With PBEsol, we obtain for a rock-salt CdSe(001) slab (14.3 Å thin film) a work function Φ of 5.11 eV.